Q: What does DFT (PBEsol) give for GaAg$_{2}$BSSe$_{3}$ (P1, no. 1)?
A: The mean atomic volume is 20.4 Å³ per atom.